Calculated properties

According to DFT (PBEsol), the Li_{Al}^{0} defect in AlLiSi (P4/nmm, no. 129) (24-atom host supercell, chemical potentials taken from the elemental phases) (remark: doubtful) has a formation energy of -0.09 eV.

At the RPBE level, a (001)-oriented m-ZrO2 surface (10.4 Å slab) (remark: doubtful: it includes the strain energy of another functional's geometry) shows a surface energy of 0.91 J/m². In the lab, ZrO2 (monoclinic, P21/c) shows a mean surface energy of 2.9 J/m² (surface enthalpy, hydrated surface, averaged over facets, calorimetry on nanoparticles).